Q: What does r2SCAN give for Ag<sub>2</sub>F<sub>5</sub> [C2/c, #15]?
A: The ε<sub>1</sub> at 633 nm is -0.79 and the optical dielectric constant (imaginary part, 633 nm) is 4.0.

Q: What does r2SCAN give for Sr<sub>3</sub>MgZn<sub>8</sub> [R3m, #160]?
A: The ε<sub>1</sub> at 633 nm is -18 and the optical dielectric constant (imaginary part, 633 nm) is 19.

Q: What does r2SCAN give for Ba<sub>3</sub>Sn<sub>4</sub>Ge<sub>2</sub> [C2/m, #12]?
A: The ε<sub>1</sub> at 633 nm is 13 and the optical dielectric constant (imaginary part, 633 nm) is 18.

Task: estimate the r2SCAN result for CaHf<sub>2</sub>Zr<sub>3</sub>N<sub>6</sub> [C2/m, #12].
Answer: ε<sub>1</sub> at 633 nm -8.5 and optical dielectric constant (imaginary part, 633 nm) 2.4

Task: estimate the r²SCAN+rVV10 result for CuZn2SnSe4 [I-42m].
Answer: ε<sub>1</sub> at 633 nm 5.6 and optical dielectric constant (imaginary part, 633 nm) 5.4

Task: estimate the r2SCAN result for La<sub>2</sub>NiPt<sub>3</sub>As<sub>4</sub> [P-4m2, #115].
Answer: ε<sub>1</sub> at 633 nm 3.4 and optical dielectric constant (imaginary part, 633 nm) 15

Q: What does r2SCAN give for ordered Sr<sub>0.5</sub>Ca<sub>0.5</sub>Al [Amm2, #38]?
A: The ε<sub>1</sub> at 633 nm is -2.6 and the optical dielectric constant (imaginary part, 633 nm) is 13.

Q: What does r2SCAN give for LaPd<sub>7</sub> [Fm-3m, #225]?
A: The ε<sub>1</sub> at 633 nm is -2.7 and the optical dielectric constant (imaginary part, 633 nm) is 12.